Simulation summary

[r2SCAN+rVV10] Ge3MoSe6 (P1): total magnetic moment per atom = 0.00 Bohr magnetons per atom
[r2SCAN+rVV10] BiAg₂GeO₅ (Cc, #9): volume per atom = 14.5 Å^3/atom
[AFQMC on cohesion (with the RPA's size correction)] Sc4C3 (I-43d): AFQMC atomization energy per atom = 6.05 eV atom⁻¹, fraction of the cohesive energy due to electron correlation = 40 %
[r2SCAN+U] Ba(VO)₂(PO₄)₂·4H₂O (P1̄, #2) (remark: the magnetic order is undecided): maximum magnetic moment on an individual atom = 0.72 Bohr magnetons, magnetization = 0.09 T, E(lowest non-FM order) − E(FM) = 0.0 meV per magnetic atom
[r2SCAN meta-GGA] ZIS (ZnIn₂S₄) (I4̄, #82): E_form = -0.82 eV atom⁻¹
[r2SCAN meta-GGA] Mg₃BaO₄ (Cm, #8): total magnetic moment per atom = 0.00 Bohr magnetons per atom
[r2SCAN meta-GGA] Sc₂MnN₃ (C2/m, #12): total magnetic moment per atom = 0.00 Bohr magnetons per atom
[r2SCAN+U+rVV10] CrGa₂O₅ (C2/m, #12): volume per atom = 10.0 Å^3/atom
[r2SCAN+rVV10] Bi2TeSe5 (P-3m1): volume per atom = 28.4 Å^3/atom
[r2SCAN meta-GGA] TaMg₄N₄ (R3̄m, #166): total magnetic moment per atom = 0.00 Bohr magnetons per atom
[r2SCAN meta-GGA] RbLiN₂O₆ (P4̄m2, #115): total magnetic moment per atom = 0.00 Bohr magnetons per atom
[r2SCAN meta-GGA] CuSbSe (Pmn2₁, #31): total magnetic moment per atom = 0.00 Bohr magnetons per atom
[HSE06 hybrid DFT] PTO (PbTiO₃) (R3̄, #148): theoretical minimum direct energy gap = 3.71 eV
[r2SCAN+rVV10] Mg₃SiPN₅ (P1, #1): total magnetic moment per atom = 0.00 Bohr magnetons per atom
[r2SCAN meta-GGA] GaMn₂Li₂Te₅(201) surface (C2, #5): surface formation energy = 0.35 J/m^2
[r2SCAN+rVV10] InHg₂AgTe₄(110) surface (I4̄, #82): surface formation energy = 0.36 J/m^2